{"formula": "La2Ni4AuSb3", "sg": "P-4m2", "case": "Ag atom occupying an Au lattice site (Ag_{Au}), site fraction 1/4", "xc": "SOGGA", "substitutional energy [eV]": 0.43}
{"formula": "ScZrPd6", "sg": "P4/mmm", "case": "Ti atom occupying a Zr lattice site (Ti_{Zr}), site fraction 1/4", "xc": "LDA", "remark": "doubtful", "electronic DOS in a window of about ±0.4 eV centered on the Fermi energy [states/eV per atom]": 0.409}
{"formula": "LaH2Cl", "case": "two-dimensional crystal", "xc": "HSE12s", "calculated maximum bandgap in the neighbourhood of the Fermi energy [eV]": 3.168, "calculated E_gap (HOMO-LUMO) [eV]": 3.168}
{"formula": "NaLi2CrO4", "sg": "I-42m", "case": "(100) surface, 5.0 Å film", "xc": "HISS", "maximum spin magnetic moment on a single atom [Bohr magnetons]": 0.866}